Computed values

PBEsol ΔSCF on r²SCAN+rVV10 geometries gives a surface Cu atom (bonded to 7 Cu, and to O of the adsorbate; 0.1 Å above the adsorbate-free surface's top heavy atom; one of 2 alike) beside the adsorbed product of the step H2O → OH* + H* (H2O dissociates at a bond to H) on uncovered (110) face of copper (surface coverage 0.93 nm⁻²) (remark: the product may have lower forms) a core-level Cu 2p3/2 binding energy (from the Fermi level, calibrated to one measured line) of 932.20 eV and a core-level Cu 2p3/2 binding-energy shift (relative to the substrate's own line) of -0.61 eV.
HSE06 ΔSCF on r²SCAN+rVV10 geometries gives a surface Cu atom (bonded to 2 H and O, and to C of the adsorbate; 0.6 Å below the adsorbate-free surface's top heavy atom) beside reacted ZnEt2 (split into C2H5Zn (on Cu and O) and C2H5O (with O from the slab, with no bond to the surface)) on clean Cu₂O(111) (surface coverage 0.81 nm⁻²) (remark: its lab check passed, but had no case like this; another termination may be more stable; the surface is metastable, as it has a lower form; includes a rearrangement of the slab; its calibration, in a metal, may not carry over; other products may be lower; less sure for a transition metal in a compound) a core-level Cu 2p3/2 binding energy (from the vacuum level of the adsorbate-free surface, calibrated to one measured line) of 938.16 eV.